Computed values

DFT-r2SCAN gives AlMgLa<sub>2</sub> (space group P4/mmm, no. 123) a mean Bader charge (La) of 0.93 e, a mean Bader charge (Mg) of -0.46 e and a mean Bader charge (Al) of -1.40 e. DFT-r2SCAN predicts that AlInLa (space group Pnma, no. 62) has a mean Bader charge (La) of 1.24 e, a mean Bader charge (In) of -1.07 e and a mean Bader charge (Al) of -0.17 e. DFT-r2SCAN gives Al<sub>3</sub>Mn<sub>4</sub>Ta<sub>2</sub>C<sub>3</sub> (space group C2/c, no. 15) a mean Bader charge (Ta) of 1.37 e, a mean Bader charge (Mn) of 0.07 e, a mean Bader charge (Al) of 0.58 e and a mean Bader charge (C) of -1.58 e. r2SCAN+U gives Pu<sub>3</sub>NaRb<sub>2</sub>O<sub>12</sub> (space group R-3m, no. 166) a mean Bader charge (Rb) of 0.93 e, a mean Bader charge (Na) of 0.90 e, a mean Bader charge (Pu) of 2.81 e and a mean Bader charge (O) of -0.93 e. DFT-r2SCAN gives Pd<sub>5</sub>Zr<sub>2</sub>Hf (space group Pbam, no. 55) a mean Bader charge (Hf) of 1.76 e, a mean Bader charge (Zr) of 1.71 e and a mean Bader charge (Pd) of -1.03 e. DFT-r2SCAN predicts that RbLi3(NO3)4 (space group R32, rhombohedral) has a mean Bader charge (Rb) of 0.89 e, a mean Bader charge (Li) of 0.93 e, a mean Bader charge (N) of 0.90 e and a mean Bader charge (O) of -0.61 e. DFT-r2SCAN gives TiNiRhCu (space group Pmmm) a mean Bader charge (Ti) of 1.49 e, a mean Bader charge (Ni) of -0.39 e, a mean Bader charge (Rh) of -0.90 e and a mean Bader charge (Cu) of -0.20 e. DFT-r2SCAN predicts that Fe<sub>3</sub>Ba<sub>3</sub>N<sub>5</sub> (space group P-1, no. 2) has a mean Bader charge (Ba) of 1.36 e, a mean Bader charge (Fe) of 1.12 e and a mean Bader charge (N) of -1.49 e. r2SCAN+rVV10 predicts that MnAcFrSe<sub>3</sub> (space group Cmcm, no. 63) has a mean Bader charge (Fr) of 0.81 e, a mean Bader charge (Mn) of 1.04 e, a mean Bader charge (Ac) of 1.99 e and a mean Bader charge (Se) of -1.28 e. DFT-r2SCAN gives Ni<sub>3</sub>TiSc<sub>2</sub> (space group Immm, no. 71) a mean Bader charge (Sc) of 1.49 e, a mean Bader charge (Ti) of 1.30 e and a mean Bader charge (Ni) of -1.43 e. r2SCAN+rVV10 gives Ta<sub>2</sub>Cu<sub>3</sub>Fr<sub>3</sub>S<sub>8</sub> (space group C2, no. 5) a mean Bader charge (Fr) of 0.84 e, a mean Bader charge (Cu) of 0.47 e, a mean Bader charge (Ta) of 1.97 e and a mean Bader charge (S) of -0.98 e. DFT-r2SCAN predicts that Al<sub>2</sub>Au<sub>4</sub>Cu<sub>3</sub> (space group C2/m, no. 12) has a mean Bader charge (Cu) of 0.11 e, a mean Bader charge (Au) of -1.04 e and a mean Bader charge (Al) of 1.91 e.